DFT results

Calculations on a gain peak (mostly the O-H stretch of weakly hydrogen-bonded OH bonded to Si) in the infrared difference spectrum (after less before, reacting groups only, field normal to the surface, 20 cm-1 line width) of the step O-Ru(C5H5)* + H2O + H2O → O-Ru(OH)* + CpH + H2O (earlier: RuCp2 binds at O-H and loses Cp as CpH) on (101)-oriented alpha-cristobalite SiO2 with 4.9 Q3 Si-OH surface sites per nm² (in-plane cell area of 1.6 nm²) with r2SCAN+rVV10 (remark: such values missed their lab check in r2SCAN+rVV10; the product may have lower forms) yield a harm. freq. of 3757 cm^-1.